Simulation summary

According to r²SCAN, Mg at the coherent interface of Ir(111) with Ru(0001) (one solute atom per 0.77 nm², matched at 1:1 surface cells, rotated by 0°, Ru strained by 0.5% and 0.5%) (remark: this method missed its lab check; an idealized interface, with no sites tried inside the Ru; the conductor would break within itself first) has a change in Griffith work of interfacial separation per solute atom (Rice-Wang, negative if embrittling), solute on the iridium fracture surface of -0.75 eV and a solute-induced change in work of separation, with the solute on the Ir side after fracture of -0.16 J m-2. According to r²SCAN, O_i at the (101) twin boundary in MnP-type NiSi (1 solute atom per 1.01 nm²) (remark: not checked against measurements; the fracture surfaces are metastable) has a Rice-Wang strengthening energy per solute atom (positive = strengthening, negative = embrittling), solute in its most stable site on either fracture surface of -1.43 eV, a ΔW_sep per unit area with the solute on its preferred fracture surface, at the most stable site of -0.23 J m-2 and a free-surface segregation energy from its most stable form, which pushes one Ni off its site into an interstice, in bulk NiSi (negative if bound) (solute at its most stable site on either fracture surface) of -3.36 eV.